Calculated properties

Ca2MgAg3 in P-3m1, (10-10) surface, 4.3 Å film | GGA-PBEsol (remark: doubtful) | work function Φ 3.09 eV
CdIn2S2Se2 in No. 5, neutral v(In) center (site 1 of 2), 35-atom cell, chemical potentials of the pure elements | PBEsol+D3(BJ) (remark: doubtful: it includes the strain energy of another functional's geometry) | E_f 4.89 eV